Simulation summary

r²SCAN+SOC + Boltzmann transport with a constant relaxation time gives monoclinic Pt₃Ta (P2₁/m) (r2SCAN structure, axes a < b < c) (remark: the same calculation in r2SCAN missed its lab check on Hall coefficients for a constant mean free path; a component's sign depends on the scattering that is assumed; so anisotropic that a polycrystal's value can lie far from the mean) an ordinary R_H at 295 K (low-field limit, directional average, negative if electron-like) of -0.411 ×10⁻¹⁰ m³/C.